Pt5PdCo5Ni (Cm)
functional: r2SCAN meta-GGA
magnetization M: 1.13 μ_B/atom

BaSi2TeO8 (C2/m), Bi substituting for Si, 1 in 6
functional: PBEsol+D3(BJ)
net μ_spin per cell: 1 μ_B

monoclinic Pt₃TeS₂Se₃ (Cm, No. 8), sheet, 3 ML
functional: r2SCAN meta-GGA
remark: doubtful
E_vac − E_CBM: 4.31 eV

orthorhombic LaZn₂GeN (Cmcm, No. 63)
functional: AM05
atomic volume: 16.5 Å³ per atom

trigonal In₃N₂As (P3m1, No. 156), C incorporated on the N sublattice (CN) (site 1 of 2), sublattice concentration 1/8
functional: DFT (PBEsol)
electronic DOS in a window of about ±0.4 eV centered on the Fermi energy: 0.130 states/eV per atom

monoclinic Hf₂RuAu₆ (C2/m, No. 12), (001)-oriented surface, 6.2 Å slab
functional: r2SCAN meta-GGA
E_vac − EF: 4.77 eV

tetragonal Sc₂ZrIn (I4/mmm, No. 139), (100)-oriented surface, 10.9 Å slab
functional: DFT (PBEsol)
E_vac − EF: 3.52 eV

rhombohedral PtCoO₂ (R3̄m, No. 166), Mg incorporated on the Co sublattice (MgCo), sublattice concentration 1/7
functional: HSE06 hybrid DFT
electronic DOS in a window of about ±0.4 eV centered on the Fermi energy: 0.090 states/eV per atom

SrPdAs (Cmcm)
functional: HSE06 hybrid DFT
calculated VBM–CBM gap: 0.00 eV

rhombohedral SnGe₂Si₄ (R3m, No. 160), neutral missing Si atom (VSi) (site 5 of 8), 42-atom cell, chemical potentials of the pure elements
functional: WC
remark: doubtful: it includes the strain energy of another functional's geometry
defect formation enthalpy ΔHf: 1.08 eV

monoclinic CdZn₂O₃ (Cc, No. 9), (010)-oriented surface, 10.1 Å slab
functional: HSE06 hybrid DFT
surface energy σ: 0.91 J/m2

La4InGa2 (R-3m), (10-11) surface, 8.9 Å film
functional: r2SCAN meta-GGA
mean nearest-neighbour distance: 3.092 Å
film thickness t from the outermost nuclear positions: 7.442 Å
minimum interatomic distance: 2.962 Å

tetragonal LiAgCl₂ (I4̄2d, No. 122)
functional: SCAN+rVV10
calculated largest Eg near the Fermi energy: 2.902 eV
calculated energy of the lowest unoccupied state relative to the highest occupied state: 2.902 eV

rhombohedral Sc₂CF₂ (R3̄m, No. 166), sheet, 3 ML
functional: HSE06+D3
calculated Eg (direct): 2.408 eV

trigonal BaCaPt₂Ga₂ (P3̄m1, No. 164), (112̄0)-oriented surface, 8.8 Å slab
functional: DFT (PBEsol)
electronic DOS in a window of about ±0.2 eV centered on the Fermi energy: 0.538 states/eV per atom

MoMn2Ga (Fm-3m), (110) surface, 6.2 Å film
functional: BEEF-vdW
remark: doubtful
electronic DOS in a window of about ±0.2 eV centered on the Fermi energy: 1.056 states/eV per atom
spin polarization near EF: -17.74 %
highest spin magnetic moment among all atomic sites: 3.384 μ_B

tetragonal Sr₆MgAg (I4/mmm, No. 139), (100)-oriented surface, 14.3 Å slab
functional: r2SCAN meta-GGA
surface energy σ: 0.40 J/m2

monoclinic MgCd₂SSe₂ (Cm, No. 8)
functional: r2SCAN+D4
calculated largest Eg near the Fermi energy: 1.728 eV
calculated energy of the lowest unoccupied state relative to the highest occupied state: 1.728 eV

rhombohedral Ti₂Te₃ (R3̄, No. 148), I incorporated on the Te sublattice (ITe), sublattice concentration 1/18
functional: HSE06 hybrid DFT
ΔE_sub: 0.45 eV

cubic VMo (Fd3̄m, No. 227), neutral missing vanadium atom (Va(V)), V-rich environment, 32 atoms per supercell
functional: vdW-DF3-opt2
remark: doubtful: it includes the strain energy of another functional's geometry
defect formation enthalpy ΔHf: 3.52 eV

tetragonal Mg₄AsSe₂I (I4̄, No. 82)
functional: PET-OMat-S (machine-learned potential)
enthalpy of formation: -0.97 eV/atom

tetragonal MgPt₅As (P4/mmm, No. 123), Cd incorporated on the Mg sublattice (CdMg), sublattice concentration 1/4
functional: HSE06 hybrid DFT
remark: doubtful: it includes the strain energy of another functional's geometry
ΔE_sub: 1.78 eV

Ba2Sc2O2Te3 (C2/m)
functional: r2SCAN meta-GGA
remark: doubtful
hole effective mass mh* harmonically averaged over directions: 0.438 m_0

orthorhombic Pt₂Cu (Cmcm, No. 63)
functional: DFT-LDA
remark: doubtful: it includes the strain energy of another functional's geometry
enthalpy of formation: -0.08 eV/atom